First-principles data

Ga$_2$Ir$_2$Sb$_2$Y$_3$ (No. 12), +0.5% uniaxial strain along [001]; SevenNet-0 (machine-learned potential); volume: 21.5 Å³ per atom
Ba$_3$O$_9$SnTi$_2$ (No. 123), at 4 GPa; SevenNet-l3i5 (machine-learned potential); volume: 13.3 Å³ per atom